DFT results

crystal, system, functional, remark, ¹⁷O NMR quadrupolar coupling parameter C_Q [MHz]
low-density a-InGaZnO4 (ρ = 4.75 g/cm³), "O atom (bonded to 2 Ga and 1 Zn; 2.91 Å from the defect) at an O vacancy holding one H (charge -1; as H on metal; the missing O was bonded to 2 In and 1 Ga; nearest metals Ga at 1.7 Å, In at 1.9 Å, Ga at 3.3 Å, Zn at 3.6 Å and In at 3.7 Å)", HSE06 on r2SCAN geometries, "such values missed their lab check; a learned potential made the glass; it may ionize in a larger cell; metals trap two of the electrons, and in HSE06 such forms are almost never as stable as charge +1; the sign means little, as η is near 1", -4.92